First-principles data

| crystal | space group | theory | result |
|---|---|---|---|
| Pt3ScY2 | No. 71 | DFT-r2SCAN | energy above competing phases 5 meV/atom; states at Fermi level 0.57 per eV per atom |
| AgYLi2P2 | No. 156 | r2SCAN+rVV10 | energy above competing phases 29 meV/atom |
| AlEu2SiO6 | No. 225 | DFT-r2SCAN | energy above competing phases 10 meV/atom; states at Fermi level 0.87 per eV per atom |
| HgTl4Te3 | No. 45 | r2SCAN+rVV10 | energy above competing phases 4 meV/atom |
| Se2S6I2 | No. 15 | r2SCAN+rVV10 | energy above competing phases 36 meV/atom |
| ZnBa2As2 | No. 72 | r2SCAN+rVV10 | energy above competing phases -57 meV/atom |
| CrTlCl3 | No. 15 | r2SCAN+U+rVV10 | energy above competing phases -13 meV/atom |
| yttrium trihydroxide | No. 4 | r2SCAN+rVV10 | energy above competing phases 30 meV/atom |
| ordered Na0.25Li0.75Cl | No. 121 | HSEsol | energy above competing phases 41 meV/atom |
| PtMnO4 | No. 109 | r2SCAN+U | energy above competing phases 20 meV/atom |
| C2HO2NS2 | No. 14 | r2SCAN+D4 | energy above competing phases 119 meV/atom |
| NaKSO4 | No. 9 | DFT-HSE06 | energy above competing phases 14 meV/atom |
| VNaN2 | No. 122 | DFT-r2SCAN | energy above competing phases -51 meV/atom |